crystal & system & functional & remark & CBM weight on Mo [%] & conduction-band-edge spin splitting ΔE$_{c}$ (minority − majority) [eV] \\
\hline
α-Ga2O3 (R-3c) with Mo on 1.56% of the Ga sites (6.5×10²⁰ cm⁻³) & periodic array of neutral dopants, at the undoped r2SCAN lattice, no spin-orbit coupling & LAK on r2SCAN geometries & not checked against measurements & 0.3 & 0.013 \\